{"formula": "Ta38Ni26B22W14 amorphous alloy", "xc": "DFT-r2SCAN", "remark": "a learned potential made the glass; this method failed its lab check", "thermal conductivity at room temperature [W m⁻¹ K⁻¹]": 4.62, "300 K electronic heat conductivity λ_e [W m⁻¹ K⁻¹]": 4.14, "phonon thermal conductivity at room temperature [W m⁻¹ K⁻¹]": 0.47}